wz-GaN:Ca,Nb with 8.33% Ca and 4.17% Nb as percentages of all cation sites, relaxed lattice parameters and positions (zero stress), one Ga42Ca4Nb2N48 SQS, no configurational averaging
functional: HSE06
remark: not checked against measurements
lattice constant a: 3.248 angstrom
lattice constant c: 5.226 angstrom

reaction TaH(NH3)Cp2* → Ta(NH3)Cp2* + H* on N-terminated ε-TaN(10-11)
functional: RPBE//rev-vdW-DF2
remark: an adsorbate's ring lies on the surface, and has nearly left its metal; the barrier may be far too high, as the path may not begin at the reactant's lowest pose
activation barrier relative to the adsorbed reactant: 0.73 eV

4H-SiC [P63mc], As on Si's site next to Cl on C's site, 4H polytype, charge +2, on the Si site with 4 C at 1.89 to 1.90 Å and the C site with 4 Si at 1.89 Å, atom: Cl with 3 Si at 2.23 to 2.28 Å and 1 As at 2.76 Å, part of the defect
functional: r2SCAN
net Bader charge on Cl in the ground state: -0.89 e

Al1 Sc1 [Pm-3m], vacancy-mediated Au diffusion, substitutional on the Al site, paired with V_Al
functional: r2SCAN
net Bader charge of the Au atom in the transition state: -2.14 e
μ(Au) at the transition state: 0 Bohr magnetons
relaxation volume at the saddle point: 10.0 Å³
shortest Au-Sc interatomic distance at the saddle point: 2.84 angstrom
shortest Au-Al interatomic distance at the saddle point: 3.09 angstrom

rutile magnesium fluoride [P42/mnm], Bi_{Mg}
functional: HSE06
remark: a charge may not be stable; the carriers may be the host's own
most positive stable charge: 3 e

Ti-substituted Pca2₁ Hf0.25Zr0.75O2, 3.12% of cation sites, zero stress, single Zr24Hf7TiO64 SQS, lowest-energy unconstrained switching path found, 32 f.u. reversed
functional: r2SCAN+rVV10
V/N_cation at the transition state: 33.71 Å³
calculated bandgap energy (at the transition state): 3.72 eV

Al2O3 (amorphous, bare surface), surface Al atom (bonded to 4 O, and to Cl of the adsorbate; 1.0 Å below the adsorbate-free surface's top heavy atom) beside reacted ZrCl4 (split into Cl3Zr (on Al and O) and Cl (on Al)), coverage 0.90 × 10¹⁴ cm⁻²
functional: PBEsol ΔSCF on r2SCAN+rVV10 geometries
remark: its lab check passed, but had no case like this; one small patch, and a learned potential made the glass; other products may be lower
XPS chemical shift of Al 2p3/2 from the substrate component: 0.32 eV

the reaction Rh(cod)(Cp)* + O* → Rh(cod)* + cyclo[CH(O)CHCHCHCH]* on Rh(211) precovered with 7.9 O per nm², 1.78 nm² cell, cod: 1,5-cyclooctadiene
functional: r2SCAN+rVV10//rev-vdW-DF2
remark: the same calculation in rev-vdW-DF2 missed its lab check on clean surfaces' barriers; the surface itself rearranges; the layer rearranges into a higher form than its reference, and a lower one may exist; an adsorbate's ring lies on the surface, and has nearly left its metal; the barrier may be too high, as the path starts above the reactants' lowest state; the barrier may be too low, as DFT didn't follow the whole path; DFT didn't follow the whole path; the slab's lower magnetic state isn't used
E_act vs. separately adsorbed reactants: 2.01 eV

Ir(Me-amd)(CO)2(ads) → Ir(CH3NC(CH3)NCH2)(CO)2(ads) + H(ads) on the Ir(111) surface precovered with 23.0 B atoms per nm², 1.61 nm² cell, Me-amd: N,N'-dimethylacetamidinate
functional: RPBE//rev-vdW-DF2
remark: the surface itself rearranges; the layer rearranges into a lower form than its reference; the search may have missed a lower arrangement of the layer
apparent activation energy relative to the gas-phase reactant: 0.29 eV

tantalum disilicide (TaSi2) [P6222], unsupported nanowire of diameter 1.07 nm with its axis along [2-1-10], made, wire stoichiometry Ta10Si20, 30 atoms in the 1D unit cell
functional: r2SCAN
remark: not checked against measurements; partly reconstructed from the ideal cut; magnetic here, unlike the bulk, perhaps spuriously
energy per atom relative to the bulk crystal at 0 K: 0.815 eV/atom
surface excess energy based on nominal area at 0 K: 2.43 J/m²

amorphous In-Ga oxide (In:Ga = 1:5), Ga atom (bonded to 5 O; 3.02 Å from the defect) at interstitial H (charge +1; as a hydroxyl; nearest metals Ga at 2.2 Å, Ga at 2.5 Å, In at 2.6 Å, Ga at 2.8 Å and Ga at 3.0 Å)
functional: r2SCAN
remark: not checked against measurements; a learned potential made the glass; without the cell's charged background, about 0.2 eV higher per unit of positive charge; with the core hole its sign may differ
initial-state contribution to the Ga 1s binding energy shift from the average over Ga atoms in the defect-free film: -0.07 eV
initial-state Ga 1s core-level shift (CLS) from the same atom's binding energy in the pristine structure: 0.17 eV

amorphous mixed oxide of indium, gallium and zinc in the atomic proportions 2:1:3, Zn atom (neighbours O at 1.97, 1.99 and 2.06 Å; H at 1.63 Å; nearest metal Zn at 2.81 Å; 1.63 Å from the defect) at interstitial H (charge -1; as H on metal; nearest metals Zn at 1.6 Å, Zn at 1.7 Å, Zn at 2.8 Å, Zn at 2.8 Å and Ga at 3.0 Å)
functional: r2SCAN ΔSCF
remark: not checked against measurements; a learned potential made the glass; usually not the lowest form at this charge; without the cell's charged background, about 0.2 eV higher per unit of positive charge
Zn 2p core-level binding energy shift relative to the Zn average in the defect-free film: 0.18 eV